bare Co(0001), reaction Ru(tmm)(CO)3 → C7H5O3Ru* + H* (by C-H scission; Ru(tmm)(CO)3 = tricarbonyl(trimethylenemethane)ruthenium) at a full inhibitor layer of trimethoxy(propyl)silane (bound by Si(nPr)(OMe)3 → SiC6H15O3* + ½ H2; 1.4 per nm²), 1.47 nm² cell
functional: rev-vdW-DF2//r²SCAN+rVV10
remark: not checked against measurements; the inhibitors move aside, over an unknown barrier
adsorbed-product state energy with respect to the isolated reactants: -2.19 eV

hydroxylated hexagonal La2O3(0001), with 10.0 OH per nm², reaction O-H* + Hf(NMe2)4 → O-Hf(NMe2)3* + HNMe2 (Hf(NMe2)4 = tetrakis(dimethylamido)hafnium) at a full inhibitor layer of aniline (bound by aniline + OH* → C6H6N* + H2O; 3.3 per nm²), 1.20 nm² cell
functional: optB88-vdW//r²SCAN+rVV10
remark: not checked against measurements; a product has no bond to the surface, and might desorb; a surface atom is drawn up, over an unknown barrier; the slab has a lower form; the surface has many forms, and lower ones may exist
adsorbed-product state energy with respect to the isolated reactants: 0.99 eV

amorphous Si3N4 with 4.3×10¹⁴ cm⁻² NH2 and 4.3×10¹⁴ cm⁻² NH, reaction N-H* + Ir(MeCp)(chd) → N-Ir(chd)* + MeCpH (Ir(MeCp)(chd) = (1,3-cyclohexadiene)(methylcyclopentadienyl)iridium), surface cell area 1.16 nm²
functional: HSE06-D3(BJ)//r²SCAN+rVV10
remark: not checked against measurements; includes a surface proton's move; its edge-sharing tetrahedra may be unusually reactive; one patch of a glass that a learned potential made; the slab has a lower form
adsorbed-product state energy with respect to the isolated reactants: 0.22 eV
reaction energy from the separated reactants to the separated products: 0.79 eV
by-product desorption energy: 0.58 eV

amorphous HfO2 with 6.7 OH per nm², reaction [C6H6N]* + InMe3 → Me* + [C6H6N]InMe2 (InMe3 = trimethylindium) at a full inhibitor layer of aniline (bound by aniline + OH* → C6H6N* + H2O; 4.2 per nm²), less one molecule per cell,, 1.19 nm² cell
functional: r²SCAN+rVV10
remark: not checked against measurements; one patch of a glass that a learned potential made
reaction energy from the separated reactants to the separated products: 1.05 eV